With LDA on r2SCAN+rVV10 geometries, we obtain for a free-standing (001) slab of polar orthorhombic (Pca21) Hf<sub>0.5</sub>Zr<sub>0.5</sub>O<sub>2</sub> with 6 cation layers (P ∥ c, Hf/Zr layer-ordered, 1×2 supercell, passivated by 2 OH⁻ on the +P face and 2 H⁺ on the −P face, 1 Zn_Hf + 1 V_O per 53 Å², dopants in the central layers) (remark: not checked against measurements; the doped film is only metastable; includes a rearrangement of a face) a solution energy (taking up wurtzite ZnO and giving off monoclinic HfO2) of 1.308 eV per Zn.

Calculations on gaseous HfHCl (name: chlorohydridohafnium) with binary-encounter-Bethe (BEB) theory on G0W0 levels//ωB97X-D3(BJ) (remark: not checked against measurements; spin-contaminated) yield a peak total electron-impact ionization cross section of 9.80 Å² and an electron energy at the peak of the ionization cross section of 58 eV.

Calculations on manganese diffusing by the vacancy mechanism in OsAl in Pm-3m, cubic (Al-substitutional, in a pair with V_Al, rich limits at Δμ<sub>i</sub> = 0 or zero vacancy formation energy, whichever is reached first, without other compounds) with PBEsol on r2SCAN geometries (remark: the same calculation in r2SCAN missed its lab check; diffusion in real samples may be far faster) yield an activation energy of diffusion with equilibrium vacancies (Os-rich) of 7.15 eV and an activation energy of diffusion with equilibrium vacancies (Al-rich) of 7.85 eV.

Calculations on the reaction Si3H8* → SiH3SiH2* + SiH3* on Si-terminated MnP-type RhSi(011) (axes b < a < c) precovered with 4.4 PF3 per nm² (1.58 nm² surface supercell) with harmonic transition-state theory on RPBE//rev-vdW-DF2 (remark: only an estimate, as no saddle converged) yield a log10 of the reaction probability per collision from the gas (300 °C, if the layer doesn't block it) of -19.9.

Calculations on an O atom (bonded to 2 Ga and 1 Zn; 3.71 Å from the defect) at an O vacancy holding two H (charge +2; as one H on metal and a hydroxyl; the missing O was bonded to 1 In, 1 Ga and 1 Zn; nearest metals Ga at 2.0 Å, In at 2.2 Å, Zn at 2.2 Å, Ga at 3.2 Å and Ga at 3.8 Å) in amorphous oxide with a metal composition of In:Ga:Zn = 1:4:1 with r²SCAN (remark: such values missed their lab check; a learned potential made the glass) yield a quadrupole coupling C_Q of ¹⁷O of 5.22 MHz and a field-gradient asymmetry η of 0.56.

Calculations on the band of the antisymmetric C-H stretch of CH3 bonded to three Mo (one mode per cell) at the reacting site after the step GaMe3 → GaMe2* + Me* on pristine Mo(110) (1.1 nm² supercell) with r2SCAN+rVV10 (remark: such values missed their lab check in r2SCAN+rVV10; the product may have lower forms) yield a harmonic wavenumber of 2751 cm-1, an anharmonic wavenumber (Morse estimate) of 2609 cm-1 and a harmonic wavenumber with D in place of H of 2028 cm-1.

With r2SCAN+rVV10 with HSE06 band edges, we obtain for a substitutional bismuth impurity at the antimony site in GaSb an only stable charge of 0.00 e.

With HSE06 ΔSCF on r2SCAN+rVV10 geometries, we obtain for an O atom (in C5H8InO3; bonded to C and In; one of 2 alike) of the adsorbed product of the step O-In(acac)2* + H2O → O-In(OH)(acac)* + Hacac (earlier: In(acac)3 binds at O-H and loses acac as Hacac) on a-InGaZnO<sub>4</sub> (6.9 OH/nm²) (adsorbate coverage of 0.86 per nm²) (remark: not checked against measurements; one small patch, and a learned potential made the glass; the surface is metastable, as it has a lower form; the product may have lower forms) a core-level O 1s binding-energy shift (relative to O bonded to C and In in gaseous In(acac)3) of -0.51 eV.

With rev-vdW-DF2, we obtain for an Al(CH<sub>3</sub>)<sub>3</sub> adsorbate on Al-terminated Al<sub>3</sub>Ta(110) bearing 5.7 I atoms nm⁻² (1.4 nm² surface supercell) (remark: a rough estimate, and no saddle) an energy to press the molecule through the layer, relative to the gas of 0.20 eV.

With PBEsol on HSE06 geometries, we obtain for the rhodium interstitial in 4H-SiC (4H polytype, charge +1, spin 1, about C3v symmetry, nucleus: Si with 4 C at 1.79 to 2.04 Å and 1 Rh at 2.17 Å, 2.17 Å from the atom with the most spin, mean of 3 alike) (remark: the ground state is unsure) a net spin on the atom (in its Voronoi cell) of 0.048 electrons.

With HSE, we obtain for the complex formed by a substitutional nitrogen impurity at the oxygen site and a substitutional silicon impurity at the zirconium site in baddeleyite (ZrO<sub>2</sub>) (lowest-energy configuration for each charge state) (remark: the supercell may bias an open shell's anisotropy; its two charges lie on unlike sites or axes; a charge isn't stable at this strain; not checked against measurements) a transition level above the valence band top at a hydrostatic volume change of -1.5% (+2/-1) of 2.290 eV, a transition level above the valence band top at +2% biaxial strain in the (001) plane (+2/-1) of 2.309 eV and a transition level above the valence band top at +1% strain under uniaxial stress along [100] (+2/-1) of 2.260 eV.

With LAK on r2SCAN geometries, we obtain for a Ga atom (bonded to 4 O at 1.84 to 1.88 Å) (the higher in coupling of 2 such) in amorphous oxide with a metal composition of In:Ga:Zn = 1:1:4 (non-defective cell, melt-quench realization 6) (remark: such values missed their lab check; a learned potential made the glass) a quadrupole coupling C_Q of ⁷¹Ga of 15.1 MHz.

Calculations on N on O's site next to Zr on La's site in hexagonal La2O3 in P-3m1 (charge +1, spin 1/2, on the O site with 6 La at a mean 2.73 Å, about C1 symmetry, nucleus: O with 1 Zr at 2.13 Å and 3 La at 2.46 to 2.58 Å, 2.65 Å from the atom with the most spin) with DD-PBE0 on HSE06 geometries (remark: this charge is never the stable one) yield an isotropic ¹⁷O hyperfine coupling a of -20.2 MHz, an axial ¹⁷O hyperfine coupling b (A∥ = a + 2b) of -12.5 MHz, a quadrupole coupling eQVzz/h of ¹⁷O of -1.10 MHz and a net spin on the atom (in its Voronoi cell) of 0.074 electrons.

With HSE06 on r2SCAN geometries, we obtain for a-SiO<sub>2</sub> with one OH per six Si and one extra Y atom (in the 0 charge state, mean over the most stable site of each cell) (remark: not checked against measurements; the glass is a bond-switching model) a solution energy (against a free Y atom) of -5.09 eV.

With HSE, we obtain for the complex formed by a substitutional boron impurity at the aluminum site and a substitutional boron impurity at the aluminum site in AlN (charge -1, spin 1/2, about C1 symmetry, nucleus: Al with 4 N at 1.88 to 1.93 Å, 2.47 Å from the atom with the most spin) (remark: this charge is never the stable one; the isotropic part lacks core polarization) an isotropic ²⁷Al hyperfine coupling a of -10.7 MHz and an axial ²⁷Al hyperfine coupling b (A∥ = a + 2b) of 5.85 MHz.

With rev-vdW-DF2, we obtain for CH<sub>2</sub>OH(ads) on Rh(111) with an initial acetylacetonate coverage of 1.3 per nm² (1.57 nm² cell, acac: acetylacetonate) a net Bader charge on the adsorbate of -0.07 e, a work function change on adsorption of -0.20 eV and a highest harmonic wavenumber of the adsorbate of 3464 cm-1.